Calculated properties

AlB2-type niobium diboride (P6/mmm, No. 191), (11-22) slab by DFT (LDA) → work function 4.61 eV; vs lab value: NbB2 (P6/mmm): work function 3.65 eV (probably effective work function, type uncertain, thermionic emission)
Pt3La4Te (P6_3/mmc, No. 194) by r²SCAN+rVV10 → volume 28.8 Å³ per atom
AlPt7Sr2As3 (I-4m2, No. 119) by DFT-r2SCAN → formation energy -0.85 eV per atom
Pt5Mo (Cmmm, No. 65) by DFT-r2SCAN → density 19.41 g/cm³, energy above competing phases 40 meV/atom, cohesive energy 5.88 eV/atom
AlTi4C3 (P6_3/mmc, No. 194) by DFT-PBEsol → magnetic moment 0.00 μB per atom
TiFe2Al5 (I4/mmm), neutral Ti vacancy, Ti-rich by DFT-r2SCAN → formation energy 2.00 eV
ordered CdSnSb1.5As0.5 (C2, No. 5) by DFT-HSE06 → calculated band gap 0.16 eV
Mg4Mo3O12 (Pnma) by r²SCAN+U → magnetic moment 0.00 μB per atom